Simulation summary

crystal	expt.	method	crystal density [g cm⁻³]	E_compound − E_competing phases [meV per atom]	cohesion energy [eV atom⁻¹]	N(E_F) [per eV per atom]
bcc Co	Co (P63/mmc): cohesive energy 427 kJ/mol, or 4.43 eV per atom (0 K); Co (α, hcp, P63/mmc): density 8.9 g/cm³ (293 K)	r2SCAN	8.92	-6	4.73	0.93